DFT results

LDA run on AuCu [Pm-3m, #221] finished: c44 = 93.77 GPa, Poisson's ratio from the Hill-averaged bulk and shear moduli = 0.421
SevenNet-0 (machine-learned potential) run on ScFeSb [P63mc] (remark: doubtful: it relaxed to a cell whose proportions differ from the given one's by over 8%) finished: c44 = 37.14 GPa, Poisson's ratio from the Hill-averaged bulk and shear moduli = 0.336, polycrystalline longitudinal sound velocity = 4.371 km/s, aggregate shear-wave velocity VS = 2.170 km/s, elastic-constant Debye temperature TD = 274.0 K
PET-OMat-S (machine-learned potential) run on Rb3VSeTe3 [R3m, #160], lattice fixed to that of Rb3NbSeTe3 finished: c44 = 6.61 GPa, Poisson's ratio from the Hill-averaged bulk and shear moduli = 0.254, polycrystalline longitudinal sound velocity = 2.139 km/s, aggregate shear-wave velocity VS = 1.228 km/s, elastic-constant Debye temperature TD = 115.3 K
PET-OMAD-S (machine-learned potential) run on Tl2Se (thallium(I) selenide) [P-3m1, #164] finished: c44 = 18.15 GPa, Poisson's ratio from the Hill-averaged bulk and shear moduli = 0.301, polycrystalline longitudinal sound velocity = 1.931 km/s, aggregate shear-wave velocity VS = 1.030 km/s, elastic-constant Debye temperature TD = 109.2 K
GGA-PBEsol run on ZnHfO3 [R3c, #161] finished: c44 = 79.75 GPa, aggregate shear-wave velocity VS = 3.054 km/s, elastic-constant Debye temperature TD = 451.9 K, mh* (harmonic average over directions) = 2.775 m_0
r²SCAN run on ScAl6GaAs8 [P3m1, #156] (remark: doubtful: the cell is unstable against strain in DFT) finished: c44 = 10.62 GPa, Poisson's ratio from the Hill-averaged bulk and shear moduli = 0.344, polycrystalline longitudinal sound velocity = 5.250 km/s, aggregate shear-wave velocity VS = 2.560 km/s, elastic-constant Debye temperature TD = 298.9 K
SevenNet-0 (machine-learned potential) run on Be4CdS5 [P3m1, #156] finished: c44 = 26.02 GPa, Poisson's ratio from the Hill-averaged bulk and shear moduli = 0.300, polycrystalline longitudinal sound velocity = 6.243 km/s, aggregate shear-wave velocity VS = 3.336 km/s, elastic-constant Debye temperature TD = 436.9 K
PET-OMat-S (machine-learned potential) run on Mo4GaC2P [P-6m2, #187] finished: c44 = 118.7 GPa, Poisson's ratio from the Hill-averaged bulk and shear moduli = 0.293, polycrystalline longitudinal sound velocity = 6.184 km/s, aggregate shear-wave velocity VS = 3.347 km/s, elastic-constant Debye temperature TD = 471.7 K
MACE-MPA-0 (machine-learned potential) run on CoNi4 [I4/m] finished: c44 = 143.1 GPa, Poisson's ratio from the Hill-averaged bulk and shear moduli = 0.292, polycrystalline longitudinal sound velocity = 6.365 km/s, aggregate shear-wave velocity VS = 3.451 km/s, elastic-constant Debye temperature TD = 516.1 K
SevenNet-0 (machine-learned potential) run on MgTi3Fe4 [R-3m, #166] finished: c44 = 46.76 GPa, Poisson's ratio from the Hill-averaged bulk and shear moduli = 0.395, polycrystalline longitudinal sound velocity = 5.625 km/s, aggregate shear-wave velocity VS = 2.348 km/s, elastic-constant Debye temperature TD = 334.7 K
SevenNet-l3i5+D3(BJ) (machine-learned potential) run on Na2H4InO4Br [P4/nmm, #129] finished: c44 = 21.02 GPa, Poisson's ratio from the Hill-averaged bulk and shear moduli = 0.333, polycrystalline longitudinal sound velocity = 3.999 km/s, aggregate shear-wave velocity VS = 2.003 km/s, elastic-constant Debye temperature TD = 280.8 K
PET-OMat-S (machine-learned potential) run on FeCo4Ga3 [P4/mmm, #123] finished: c44 = 105.8 GPa, Poisson's ratio from the Hill-averaged bulk and shear moduli = 0.322, polycrystalline longitudinal sound velocity = 5.516 km/s, aggregate shear-wave velocity VS = 2.825 km/s, elastic-constant Debye temperature TD = 412.8 K
PET-OMat-S (machine-learned potential) run on B4P3As [I-42m, #121] finished: c44 = 158.7 GPa, Poisson's ratio from the Hill-averaged bulk and shear moduli = 0.131, HV (empirical estimate) = 21.08 GPa, polycrystalline longitudinal sound velocity = 9.592 km/s, aggregate shear-wave velocity VS = 6.252 km/s, elastic-constant Debye temperature TD = 884.8 K
EAM (force field) run on Co8NiAg [P3m1, #156] finished: c44 = 52.84 GPa, Poisson's ratio from the Hill-averaged bulk and shear moduli = 0.345, polycrystalline longitudinal sound velocity = 5.181 km/s, aggregate shear-wave velocity VS = 2.518 km/s, elastic-constant Debye temperature TD = 370.1 K
PET-MAD-S 1.6 (machine-learned potential) run on Mg2PdH4 [I4/mmm, #139] finished: c44 = 41.94 GPa, Poisson's ratio from the Hill-averaged bulk and shear moduli = 0.230, polycrystalline longitudinal sound velocity = 5.678 km/s, aggregate shear-wave velocity VS = 3.362 km/s, elastic-constant Debye temperature TD = 532.2 K
SevenNet-0 (machine-learned potential) run on BaIrGa6 [P4/mmm, #123] finished: c44 = 16.46 GPa, Poisson's ratio from the Hill-averaged bulk and shear moduli = 0.384, polycrystalline longitudinal sound velocity = 3.427 km/s, aggregate shear-wave velocity VS = 1.487 km/s, elastic-constant Debye temperature TD = 182.2 K